Simulation summary

Crystal	Symmetry	Functional	Electrons per atom (filled shells, In 5s)	Band centre from the valence band top (filled shells, In 5s) [eV]	Electrons per atom (filled shells, In 5p)	Band centre from the valence band top (filled shells, In 5p) [eV]	Electrons per atom (filled shells, O 2p)	Band centre from the valence band top (filled shells, O 2p) [eV]
Sr3In2O5F2	I4/mmm	r2SCAN	0.5	-5.52	0.7	-3.42	5.1	-1.99